First-principles data

Within MACE-MPA-0 (machine-learned potential), Sr$_3$MgFe$_2$O$_9$ [#164] is found to have a volume of 12.1 Å³/atom. TaIrCo$_4$ [#216] (+0.75% (001) biaxial strain) was studied in DFT (LDA) (remark: doubtful), where its volume equals 11.6 Å³/atom.